At the a switching path (energies and Berry phases in r2SCAN+U) level, Bi8Fe5Cr3O24 (space group P1, triclinic) shows an ideal polarisation reversal field of 21.1 MV/cm.